Computed values

r2SCAN+rVV10 gives rhombohedral TlBaSCl [R3m, #160] an ab-plane effective electron mass of 0.43 m₀ and a m$_{e}$* along c of 0.45 m₀. r2SCAN+rVV10 predicts that Ag2HgSnI6 [P1] has a shortest Hg–I bond length of 2.74 angstrom, a shortest Ag–I bond length of 2.76 angstrom and a shortest Sn–I bond length of 3.03 angstrom. r2SCAN+rVV10 predicts that trigonal RbAgSbCl$_{6}$ [P312, #149] has an average QTAIM charge of Rb of 0.88 e, an average QTAIM charge of Ag of 0.65 e, an average QTAIM charge of Sb of 1.96 e and an average QTAIM charge of Cl of -0.58 e. r2SCAN gives hexagonal CuIn [P6/mmm, #191] an optical reflectivity R at 450 nm of 74 %, an optical reflectivity R at 550 nm of 70 %, an optical reflectivity R at 633 nm of 69 % and an optical reflectivity R at 650 nm of 69 %.